Computed values

Formula & System & Method & Remark & Result \\
\hline
Si(100)-(2×1), with one F on each dimer atom & etch step (*Si)2(*SiF)Si• + PF5(g) → (*Si)2(*SiF)SiF + PF4(g) (the dangling bond taking F from PF5), 1.18 nm² cell & HSE06-D3(BJ)//r²SCAN+rVV10 with a CCSD(T) cluster correction & not checked against measurements; the path was followed in a higher electronic state & adsorption energy E$_{ads}$ prior to reaction, with negative values for exothermic adsorption -0.26 eV \\
F-covered SiO$_{2}$(0001) (α-quartz, 9.7 F/nm²) & etch step (*O)SiF3 + COF2(g) → *OCOF + SiF4(g) (COF2 breaking the last Si-O back bond; once the site has reacted with 1 HF), simulation cell of 1.44 nm² & RPBE//r²SCAN+rVV10 & not checked against measurements & adsorption energy ΔE$_{ads}$ of the unreacted species (more negative = more strongly bound) 0.11 eV; ΣE(isolated products) − ΣE(isolated reactants) -0.47 eV; ΔE$_{rxn}$ from isolated reactants to adsorbed products (before desorption) -0.21 eV; desorption energy of the gas-phase product -0.26 eV \\
amorphous InGaZnO$_{4}$ with an areal OH density of 6.9 groups/nm² & reaction O-Sn(iPr)(NMe2)2* + H2O → O-Sn(iPr)(NMe2)(OH)* + HNMe2 (co-reactant's ligand exchange; following O-H* + Sn(iPr)(NMe2)3 → O-Sn(iPr)(NMe2)2* + HNMe2; the grafted Sn is bonded to two O of the surface), A = 1.16 nm² per surface cell & RPBE//r²SCAN+rVV10 & not checked against measurements; one patch of a glass that a learned potential made & E$_{ads}$ of the unreacted molecule (negative = bound) -0.42 eV; energy change on going from the separated reactants to the separated products -0.68 eV; reaction energy for the lowest-energy site found, between separated reactants and separated products -0.68 eV; energy of reaction from isolated reactants to adsorbed products, before any product desorbs -0.30 eV; product desorption energy -0.38 eV \\
OH-covered m-HfO$_{2}$(001) with 7.6 nm⁻² bridge-bonded OH & etch step *Hf + *OH + HCl(g) → *Hf-Cl + H2O(g) (HCl turning OH into H2O), surface area of 1.06 nm² per cell & ωB97M-V//r²SCAN+rVV10 & not checked against measurements & adsorption energy E$_{ads}$ prior to reaction, with negative values for exothermic adsorption -0.31 eV; energy change of reaction, separated reactants to products after desorption 0.08 eV \\
fluorinated monoclinic ZrO$_{2}$($\bar{1}$11) surface at a F coverage of 18.0 nm⁻² & ligand transfer F* + SiCl2(CH3)2 → Cl* + SiFCl(CH3)2, which hands Cl to a top Zr atom (originally bonded to 5 F and 3 O), surface area of 1.33 nm² per cell & r²SCAN+rVV10 & not checked against measurements; the starting site has a lower form; the surface is metastable, as it has a lower form & adsorption energy E$_{ads}$ prior to reaction, with negative values for exothermic adsorption -0.56 eV; energy of reaction from the isolated reactants to the adsorbed products, without desorption -0.49 eV; energy of the separated products relative to the separated reactants, in the most stable surface configuration found -0.07 eV \\
amorphous Si$_{3}$N$_{4}$ surface bearing 4.3 fluorine atoms and 4.3 NH groups per square nanometer & etch step (*N)SiF3 + HF(g) → *NH + SiF4(g) (HF breaking the last Si-N back bond; once the site has reacted with 2 HF), four-coordinate Si site, Si-F = 1.57/1.58/1.58 Å and Si-N = 1.67 Å in the initial state, 1.67 Å bond dissociates, 1.16 nm² periodic cell & RPBE//r²SCAN+rVV10 & not checked against measurements; one patch of a glass that a learned potential made; one site of one small amorphous model; the surface is metastable, as it has a lower form & adsorption energy ΔE$_{ads}$ of the unreacted species (more negative = more strongly bound) -0.09 eV \\
O-precovered Ru(0001) (0.25 ML, hcp hollows, 2×2 overlayer) & reaction Ru(dmbd)(CO)3 → C9H9O3Ru* + H* (dissociative adsorption; dmbd = 2,3-dimethylbutadiene), A = 1.01 nm² per surface cell & rev-vdW-DF2//r²SCAN+rVV10 & not checked against measurements & E$_{ads}$ of the unreacted molecule (negative = bound) -3.09 eV; product energy referenced to the separated reactants -1.57 eV \\
Ge(100)-(2×1) with one OH and one H per dimer, all OH on the same side of the dimer row & reaction O-H* + WF6 → O-WF5* + HF (first ligand exchange), A = 1.28 nm² per surface cell & RPBE//r²SCAN+rVV10 & not checked against measurements & E$_{ads}$ of the unreacted molecule (negative = bound) 0.39 eV; energy change on going from the separated reactants to the separated products -0.03 eV; energy of reaction from isolated reactants to adsorbed products, before any product desorbs -0.29 eV; product desorption energy 0.26 eV \\
clean Si(001)-2x1 & reaction PH3(g) → PH2* + H* (dissociative adsorption) at neighbouring atoms of two dimers in one row (bare Ge and bare Ge), A = 2.36 nm² per surface cell & r²SCAN+rVV10 & not checked against measurements; the adsorbed state is at another site & E$_{ads}$ of the unreacted molecule (negative = bound) -1.29 eV \\
unpassivated clean GaN(10$\bar{1}$0) surface & reaction AlCl3(g) → AlCl2* + Cl* (dissociative adsorption; AlCl2 goes to the N atom and Cl to the Ga atom) at two top atoms that surface each other across a trough (bare Ga and bare N), A = 1.32 nm² per surface cell & r²SCAN+rVV10 & not checked against measurements & E$_{ads}$ of the unreacted molecule (negative = bound) -3.42 eV; product energy referenced to the separated reactants -3.27 eV \\
α-AlF3(11-20) & ligand transfer F* + Al(CH3)3 → CH3* + AlF(CH3)2, which hands CH3 to a top Al atom (originally bonded to 5 F), 1.39 nm² cell & RPBE//r²SCAN+rVV10 & not checked against measurements & adsorption energy E$_{ads}$ prior to reaction, with negative values for exothermic adsorption -0.66 eV; energy change of reaction, separated reactants to products after desorption -0.22 eV; energy of reaction from the isolated reactants to the adsorbed products, without desorption -0.93 eV; E$_{des}$ of the gaseous product 0.71 eV \\
bare WZ ZnO (10$\bar{1}$0) surface & etch step CH3F(g) → CH3 (on 1 O) + F (on 2 Zn) (CH3F breaking its C-F bond), simulation cell of 1.34 nm² & r²SCAN+rVV10 & not checked against measurements & adsorption energy ΔE$_{ads}$ of the unreacted species (more negative = more strongly bound) -0.62 eV; relative energy of the product (separated reactants = 0) -1.59 eV \\
bare C54-TiSi2(001) & etch step HF(g) → F (on 1 Ti) + H (on 1 Si) (HF breaking its H-F bond), surface area of 1.57 nm² per cell & rev-vdW-DF2//r²SCAN+rVV10 & not checked against measurements; the surface is metastable, as it has a lower form & adsorption energy E$_{ads}$ prior to reaction, with negative values for exothermic adsorption -0.63 eV; energy of reaction, separated reactants to product -2.04 eV \\
hydroxylated α-Al2O3(0001), with 5.1 terminal OH and 5.1 bridging OH per nm² & etch step *Al + *OH + HF(g) → *Al-F + H2O(g) (HF turning OH into H2O), surface area of 1.37 nm² per cell & rev-vdW-DF2//r²SCAN+rVV10 & not checked against measurements & adsorption energy E$_{ads}$ prior to reaction, with negative values for exothermic adsorption -0.84 eV; energy change of reaction, separated reactants to products after desorption -0.50 eV; energy of reaction from the isolated reactants to the adsorbed products, without desorption -1.34 eV; E$_{des}$ of the gaseous product 0.84 eV \\